Calculated properties

With r2SCAN on HSE06 geometries, we obtain for the (Y_Hf–v_O) defect complex in hafnium(IV) oxide (HfO2) (Pca21, no. 29) (charge 0, spin 1/2, on the O site with 3 Hf at a mean 2.10 Å, about C1 symmetry, nucleus: O with 3 Hf at 2.02 to 2.21 Å, 4.02 Å from the atom with the most spin) (remark: the electron may be partly the host's own; in a test radical the isotropic part was over 25% off the all-electron value) an isotropic ¹⁷O hyperfine coupling a of -10.0 MHz and an axial ¹⁷O hyperfine coupling b (A∥ = a + 2b) of -2.49 MHz.